Simulation summary

We ran ωB97M-V with measured sublimation enthalpies on the reaction Ir(EtCp)(cod)(g) + 2 chd(g) → Ir(s) + cyclo[C(CHCH3)CHCHCHCH](g) + 10/3 C6H6(g) + 9/2 H2(g) (chd: 1,3-cyclohexadiene, cod: 1,5-cyclooctadiene) (remark: this method missed its lab check) and found that its enthalpy of reaction at 298 K is 1.05 eV.